DFT results

Q: What does optB86b-vdW on r2SCAN geometries give for a chromium-for-titanium substitution (Cr_Ti) in tetragonal Al3Ti [I4/mmm] (remark: not checked against measurements)?
A: The solution energy (against bulk Cr and bulk Ti) is 1.19 eV.